formula & space group & case & theory & result \\
\hline
tetragonal Ti$_2$Rh$_3$ (001) surface & I4/mmm & d$_{slab}$ = 22.4 Å & DFT (r2SCAN) & average nearest-neighbor distance 2.552 Å; film thickness t from the outermost nuclear positions 20.71 Å; shortest interatomic distance 2.501 Å \\
orthorhombic V$_2$PdNi & Cmmm & - & hybrid DFT (HSE06) & calculated energy band gap 0.00 eV \\